Ru2NiAl3 in P4/mmm, +1.6% uniaxial strain along [001]; HSE; computed E$_{gap}$ 0.00 eV
monoclinic Ag$_{2}$CuFr$_{3}$P$_{2}$ in C2/m, #12; HSE; heat of formation -0.30 eV atom⁻¹
hexagonal Al$_{3}$FeGa$_{3}$Hg$_{2}$ in P$\bar{6}$2m, #189; r²SCAN (remark: doubtful); heat of formation 0.09 eV atom⁻¹
monoclinic MoPt$_{2}$Se$_{8}$V in P2/m, #10; r2SCAN+rVV10; cell volume per atom 21.3 Å^3/atom